At the DFT-r2SCAN level, Lu2Mo3O12 (C2/c) shows a nearest neighbours (Mo–O) of 1.74 Å and a nearest neighbours (Lu–O) of 2.26 Å. According to r2SCAN+rVV10, PtSe<sub>2</sub> (platinum diselenide) (R-3m, #166) has a nearest neighbours (Pt–Se) of 2.51 Å.